DFT results

crystal & space group & system & theory & EA [eV] & measured \\
\hline
hexagonal TiSiC$_2$ & P6$_3$mc & (10$\bar{1}$0) face, 14.0 Å thick film & DFT (PBE) & 4.4 & - \\
zinc-blende InSb & F-43m & (110) surface, 6.8 Å film & HSE06 hybrid DFT & 4.3 & electron affinity 4.59 eV (single crystal, (110) face, photoelectric threshold minus gap) \\